First-principles data

reaction Rh(CH2CHCHCH2)(Cp)* + O* → Rh(CH2CHCHCH)(Cp)* + OH* on Rh(100) | optB88-vdW//rev-vdW-DF2 (remark: the same calculation in rev-vdW-DF2 missed its lab check; an adsorbate's ring lies on the surface, and has nearly left its metal) | energy barrier measured from the isolated adsorbed reactants 1.30 eV
complexation reaction [MoO(OH)3(H2O)] + H3PO4 → [MoO(H2PO4)(OH)2(H2O)2] in water, ligand, in any protonation state: phosphate | r2SCAN-D4/SMD//B3LYP-D4 with no outer waters (remark: not checked against measurements, and ωB97M-V/SMD's mean absolute error on binding constants is 9.3 log units) | base-10 logarithm of the equilibrium constant at 25 °C 5.1
a 6-layer stack of BN in Ab Ca Ab Ca Ab Bc stacking, sites lettered from the bottom, anions in capitals | r2SCAN+rVV10 (remark: not checked against measurements) | CBM weight on layer 5 from the bottom 37 % | CBM weight on layer 6 from the bottom 30 %
wurtzite AlN, Ge(Al)–Mg(Al) complex, charge +1, spin 1/2, about Cs symmetry, nucleus: N with 4 Al at 1.88 to 1.90 Å, 2.9 Å from the atom with the most spin | r2SCAN on HSE06 geometries (remark: in a test radical the isotropic part was over 25% off the all-electron value) | isotropic ¹⁴N hfcc 3.64 MHz | ¹⁴N anisotropic hyperfine constant b (A∥ = a + 2b) 3.54 MHz
Ir-Al compound IrAl (Pm-3m), freestanding [100]-oriented nanowire, 2.44 nm in diameter,, wire stoichiometry Al52Ir52, 104-atom 1D unit cell, axial current, 300 K, resolved by projection on spheres around the atoms | r²SCAN | fraction of the ballistic conductance carried by undercoordinated atoms 61.0 %
InP (indium phosphide) (F-43m), Ni on In's site at the P core of the perfect 60° dislocation, Burgers vector 1/2⟨110⟩, line along ⟨110⟩, glide plane (111), core structure: glide set, with a 5/7 ring and a single period, one defect per 16.7 Å of line | HSE06 on r2SCAN geometries (remark: the same calculation in r2SCAN missed its lab check in Si; includes the potential of a charged line, which depends on the cell) | defect–dislocation interaction energy, attraction counted as positive, Fermi energy 0.81 eV above the valence band edge 1.03 eV | defect–dislocation interaction energy, attraction counted as positive, Fermi energy 1.2 eV above the valence band edge 0.25 eV
centrosymmetric orthorhombic (Pbcn) HfO2 with Al dopants on 12.5% and W dopants on 6.25% of the metal sites, σ = 0, single SQS configuration, Hf26Al4W2O64 | r2SCAN+rVV10 | effective CN of Al 5.5 | mean bond length around Al 1.940 Å | effective CN of Hf 5.7 | mean bond length around Hf 2.072 Å | effective CN of W 5.3 | mean bond length around W 1.891 Å
reaction Co(iPr-amd)2* → Co(CH3CH(CH2)NC(CH3)NCH(CH3)CH3)(iPr-amd)* + H* on Co/Si-terminated CoSi(100) precovered with 2.6 CH3 per nm², 1.56 nm² cell, iPr-amd: N,N'-diisopropylacetamidinate | RPBE//rev-vdW-DF2 (remark: may be bound too weakly, as this method favours another spin) | transition-state level on the energy profile, with the gas-phase reactant as zero 2.44 eV
amorphous InGaZnO4, reaction Ga-O + HCl → Ga-Cl + H-O of one molecule with one Ga-O bond, at one 1.84 Å bond picked as typical, with the attacked Ga bonded to 4 O, and the leaving O to 2 Ga and 1 Zn at angles of 115° and 122° to the bond | r2SCAN on r2SCAN+rVV10 geometries (remark: the same calculation in r2SCAN+rVV10 missed its lab check on reaction energies; a learned potential made the glass; other bonds change too; the search is unsure in glasses with a metal; the molecule falls apart with no barrier; the attacked bond doesn't fully break; includes a lasting rearrangement of the glass) | reaction energy relative to the gas-phase molecule and the pristine glass (negative = exothermic) 1.37 eV
HfS2 (P-3m1) with 2.08% of the Hf sites occupied by Ta (3.1×10²⁰ cm⁻³), layered bulk crystal, periodic neutral dopants, pristine r2SCAN+rVV10 cell, no SOC | LAK on r2SCAN+rVV10 geometries (remark: not checked against measurements; its carriers are neither clearly free nor bound) | calculated mean position of the majority-spin Ta d level in the band gap with respect to the valence band top 1.57 eV | calculated bottom of the majority-spin tantalum d band inside the band gap above the valence-band edge 1.41 eV | calculated upper edge of the majority-spin tantalum d level in the band gap above the valence-band maximum 1.64 eV | occupation of the majority-spin Ta d level in the band gap 28 % | Ta-projected weight of the spin-majority Ta d gap state 44 %
gas-phase reaction Ta(CH3O)4(NH2) + NH3 → Ta(CH3O)3(NH2)2 + CH3OH | transition-state theory with Eckart tunneling on ωB97M-V//ωB97X-D3(BJ) (remark: this method missed its lab check on rates) | decadic logarithm of the reaction rate constant in cm³ per molecule per second at 100 °C in the high-pressure limit -17.4 | decadic logarithm of the reaction rate constant in cm³ per molecule per second at 200 °C in the high-pressure limit -16.7 | decadic logarithm of the reaction rate constant in cm³ per molecule per second at 300 °C in the high-pressure limit -16.3 | decadic logarithm of the reaction rate constant in cm³ per molecule per second at 400 °C in the high-pressure limit -15.9
a-In–Ga–Zn–O with cation ratio In:Ga:Zn = 1:3:2, Zn atom (bonded to 4 O; 3.68 Å from the defect) at interstitial H (charge -1; as H on metal; nearest metals Ga at 1.6 Å, Zn at 2.3 Å, Zn at 2.4 Å, Ga at 2.7 Å and Zn at 3.1 Å) | r²SCAN (remark: not checked against measurements; a learned potential made the glass; usually not the lowest form at this charge; without the cell's charged background, about 0.2 eV higher per unit of positive charge; with the core hole its sign may differ) | initial-state chemical shift of the Zn 1s binding energy from its mean in the defect-free film -0.04 eV | change in the atom's initial-state Zn 1s binding energy on introducing the defect -0.09 eV
MFM capacitor at V = 0 (film: Pca21 Hf0.5Zr0.5O2 (111), both electrodes: Ru (0001)), 6 cation planes thick, ordered alloy, hcp Ru strained to fit the film, single domain, polarization counted from cubic fluorite, with Ga in place of all the outermost cations and 1/2 O removed for each outermost cation at its top interface | RPBE on r2SCAN+rVV10 geometries (remark: not checked against measurements; an interface reacted) | interface-averaged electron Schottky barrier in the up-polarized state minus that in the down-polarized state 0.16 eV | ΔE (Pup state minus P_down state) -0.57 J m-2
corundum (Al2O3), point defect Ta(i), charge +2, spin 1/2, about Ci symmetry, nucleus: Al with 6 O at 1.77 to 2.22 Å, 2.33 Å from the atom with the most spin, mean of 2 alike | PBEsol on HSE06 geometries (remark: this charge is never the stable one) | ²⁷Al quadrupolar coupling constant -11.4 MHz | net spin within the atom's Voronoi cell 0.009 electrons
TiN(111)/monoclinic HfO2(001)/TiN(111) capacitor, Ti atom (bonded to 3 N at 2.01 to 2.10 Å and 2 O at 2.02 to 2.19 Å; 2.0 Å from the defect's centre; in the electrode's outer plane) at an O vacancy (0.9 Å outside the electrode's outer plane) in a stack | r²SCAN (remark: one small model of the interface) | net atomic charge of Ti from Bader analysis of the ground state 1.45 e
DMA on clean Ag(111), adsorbed as the whole molecule, 0.87 per square nanometre | r2SCAN+rVV10 | adsorbate charge state from Bader charge analysis (net charge, electron gain negative) 0.06 e | adsorption-induced work function change -0.76 eV
P-doped InGaZnO4 (R3m, 11.1% of In sites substituted, 1.4×10²¹ cm⁻³), crystalline, separate Ga and Zn layers, periodic dopants (q = 0, site sym. m), undoped r2SCAN cell, w/o SOC | HSE06 on r2SCAN geometries (remark: not checked against measurements; another form is close in energy, and other methods may prefer it) | host-core-aligned shift of the valence band maximum (VBM) with doping 0.036 eV | valence-band-edge spectral weight after doping 54 % | P contribution to the valence band maximum 0.0 %
3C-SiC (F-43m), C(Si)–v(Si) complex, 3C polytype, charge -1, spin 3/2, about Cs symmetry, nucleus: C with 1 C at 1.57 Å and 2 Si at 1.89 Å, with the most spin | DD-PBE0 on HSE06 geometries | carbon-13 contact hyperfine coupling 40.5 MHz | axial component b of the carbon-13 hyperfine tensor (A∥ = a + 2b) 21.3 MHz | net spin within the atom's Voronoi cell 0.700 electrons
bare w-ZnO(10-10), surface Zn atom (bonded to 3 O, and to F of the adsorbate; level with the adsorbate-free surface's top heavy atom) beside the adsorbed product of the step WF6 → WF5* + F*, surface coverage 0.75 nm⁻² | PBEsol ΔSCF on r2SCAN+rVV10 geometries (remark: its lab check passed, but had no case like this; its calibration, in a metal, may not carry over; the product may have lower forms) | BE(Zn 2p3/2) relative to E_vac of the surface prior to adsorption (single-line experimental calibration) 1026.26 eV
amorphous gallium-zinc oxide (1:1 Ga:Zn), Ga atom (bonded to 4 O at 1.84 to 1.88 Å), quenched structure 4, no defects | LAK on r2SCAN geometries (remark: such values missed their lab check; a learned potential made the glass) | nuclear quadrupole coupling constant C_Q of ⁷¹Ga 14.9 MHz
HfN (hafnium nitride) (Fm-3m), vacancy-assisted Mg migration, Hf-site substitutional–vacancy pair, vacancy also on the Hf site | r²SCAN (remark: this method missed its lab check) | activation energy of diffusion at a fixed vacancy concentration 4.42 eV
a-SiO2 (4.1 OH/nm²), band of the O-H stretch of hydrogen-bonded OH bonded to Si (the 3rd highest in wavenumber of 3 such; one mode per cell) at the reacting site after the step O-H* + SiMe3(OMe) → O-SiMe2(OMe)* + CH4, cell area 1.5 nm² | rev-vdW-DF2 (remark: not checked against measurements; one small patch, and a learned potential made the glass; the product may have lower forms) | infrared intensity per cell for polarization perpendicular to the surface 76 km/mol
amorphous In-Ga-Zn oxide (In:Ga:Zn = 2:1:2), Ga atom (bonded to 5 O; 3.56 Å from the defect) at an O vacancy (charge +2; the missing O was bonded to 3 In and 1 Zn; nearest metals Zn at 2.0 Å, In at 2.2 Å, In at 2.6 Å, Zn at 2.8 Å and In at 3.2 Å) | r²SCAN (remark: not checked against measurements; a learned potential made the glass; without the cell's charged background, about 0.2 eV higher per unit of positive charge; with the core hole its sign may differ) | initial-state chemical shift of the Ga 1s binding energy from its mean in the defect-free film -0.10 eV | change in the atom's initial-state Ga 1s binding energy on introducing the defect -0.12 eV
monoclinic ZrO2, point defect Cu(Zr), μ_tot(q = -2) = 1 μB, μ_tot(q = -3) = 0 μB | HSE (remark: the host also self-traps holes; such values missed their lab check) | spectral width of the emission at T = 0 K (h⁺ capture, initial q = -3) 0.53 eV